Simulation summary

DFT (PBEsol) run on orthorhombic Cd2Zn2SSe3 (space group Amm2, no. 38) (remark: without LO-TO splitting) finished: ω_max(Γ) = 268 cm-1
PET-OMAD-S (machine-learned potential) run on BaSr2Ga (space group P4mm) (remark: without LO-TO splitting) finished: ω_max(Γ) = 113 cm-1
DFT (PBEsol) run on TiVWSi6 (space group Fmm2) (remark: without LO-TO splitting) finished: ω_max(Γ) = 399 cm-1
PET-OMat-S (machine-learned potential) run on tetragonal Rb2NaLiS2 (space group P-4m2, no. 115), using the K2NaLiS2 cell parameters (remark: without LO-TO splitting) finished: ω_max(Γ) = 310 cm-1
rVV10 run on rhombohedral Ge2Bi2Se5 (space group R3m, no. 160) (remark: without LO-TO splitting) finished: ω_max(Γ) = 196 cm-1
PET-OMat-S (machine-learned potential) run on tetragonal Al2CS (space group P-4m2, no. 115) (remark: without LO-TO splitting) finished: ω_max(Γ) = 695 cm-1
DFT (r2SCAN) run on cubic CoFe7 (space group Fm-3m, no. 225) (remark: doubtful; without LO-TO splitting) finished: ω_max(Γ) = 337 cm-1
DFT (r2SCAN) run on orthorhombic LaAgPt2Al2 (space group Cccm, no. 66) (remark: without LO-TO splitting) finished: ω_max(Γ) = 366 cm-1